Simulation summary

CCSD(T)//PBE0-D3(BJ) gives the gas-phase reaction [AgH]2 → 2 AgH (remark: not checked against measurements) a 298 K dissociation enthalpy of 108.4 kJ mol⁻¹.
CCSD(T) with measured sublimation enthalpies gives the reaction Ru(EtCp)2(g) + 37/2 O2(g) → Ru(s) + 14 CO2(g) + 9 H2O(g) an enthalpy of reaction at 298 K of -81.28 eV.
ωB97M-V/SMD//B3LYP-D4 with no outer waters gives the aqueous conversion of [Zn(H3SiO4)2(H2O)3] (trigonal bipyramidal, singlet, ligand bound by 2 O, protonated at O ×6) to [Zn(H3SiO4)2(H2O)2] (tetrahedral, singlet, ligand bound by 2 O, protonated at O ×6) (balanced by liquid water; ligand, in any protonation state: silicate) (remark: not checked against measurements) a ΔG⦵ at 25 °C of 1.1 kJ mol⁻¹.
harmonic transition-state theory on r2SCAN+rVV10//rev-vdW-DF2 gives the Ni(CH2CHCH)* → Ni* + CH2CHCH* step on aluminum/nickel-terminated NiAl(110) (remark: the same calculation in rev-vdW-DF2 missed its lab check on barriers) a lg(k_fwd/s⁻¹) at 200 °C of 2.0, a lg(k_fwd/s⁻¹) at 300 °C of 3.9, a lg(k_fwd/s⁻¹) at 400 °C of 5.3 and a lg(k_rev/s⁻¹) at 300 °C, site-normalised, unit coverages of 9.0.
r2SCAN ΔSCF gives N incorporated on the As sublattice next to a Ga vacancy defect (N_As–v_Ga) in zinc-blende GaAs (F-43m) (charge -3, atom: Ga with 1 N at 1.92 Å and 3 As at 2.51 to 2.53 Å, 1.9 Å from the defect) (remark: such values missed their lab check, which had only other elements; one k-point can split like atoms by about 0.3 eV) a Ga 2p core-level shift relative to the perfect crystal of -0.66 eV, an initial-state Ga 2p binding-energy shift with respect to the pristine crystal of -0.82 eV and a screening contribution to the Ga 2p binding-energy shift with respect to the pristine crystal of 0.16 eV.
HSE06 on r2SCAN geometries predicts that an O atom (bonded to 2 In and 1 Ga; 3.99 Å from the defect) at an O vacancy holding one H (charge -1; as H on metal; the missing O was bonded to 1 In, 1 Ga and 2 Zn; nearest metals Ga at 1.2 Å, Ga at 1.7 Å, Ga at 2.8 Å, Zn at 3.0 Å and In at 3.3 Å) in InGaZnO4 (amorphous, quench rate = 3 K/ps) (remark: such values missed their lab check; a learned potential made the glass; it may ionize in a larger cell; metals trap two of the electrons, and in HSE06 such forms are almost never as stable as charge +1) has a ¹⁷O NMR quadrupolar coupling parameter C_Q of 5.03 MHz.
PBE0-D3(BJ)//ωB97X-D3(BJ) predicts that the formation of Ti(N(CH3)2)I3 and SiH3I from TiI4 and SiH3N(CH3)2 by gas-phase ligand exchange (remark: not checked against measurements) has a H(TS) − H(separated reactants) at 298 K on the singlet (S = 0) surface of 43.5 kJ mol⁻¹.
rev-vdW-DF2 gives OCHCHCO* → OCCHCO* + H* on Co(0001) (remark: not checked against measurements) a reaction energy relative to isolated adsorbed species, without coadsorbate interactions of -0.25 eV.